Simulation summary

* LaBiPbSnO6 in R3: MACE-MPA-0 (machine-learned potential) modulus of rigidity (Hill average) 24.31 GPa, Hill-averaged Young's modulus 66.70 GPa, second-order elastic constant C11 152.2 GPa, second-order elastic constant C12 107.2 GPa, second-order elastic constant C13 66.43 GPa, second-order elastic constant C33 79.58 GPa
* Cr3Si4 in I4/mmm: PET-OMat-S (machine-learned potential) modulus of rigidity (Hill average) 150.9 GPa, Hill-averaged Young's modulus 360.6 GPa, second-order elastic constant C11 308.9 GPa, second-order elastic constant C12 141.5 GPa, second-order elastic constant C13 114.5 GPa, second-order elastic constant C33 420.8 GPa
* manganese hexafluorotitanate (MnTiF6) in Fm-3m: MACE-MPA-0 (machine-learned potential) modulus of rigidity (Hill average) 26.46 GPa, Hill-averaged Young's modulus 72.21 GPa, second-order elastic constant C11 174.8 GPa, second-order elastic constant C12 45.69 GPa, second-order elastic constant C44 13.10 GPa, Poisson's ratio νH in the Hill approximation 0.364
* MoCrC in P3m1: PET-OMat-S (machine-learned potential) modulus of rigidity (Hill average) 129.0 GPa, Hill-averaged Young's modulus 329.4 GPa, second-order elastic constant C11 450.6 GPa, second-order elastic constant C12 137.9 GPa, second-order elastic constant C13 150.1 GPa, second-order elastic constant C33 438.4 GPa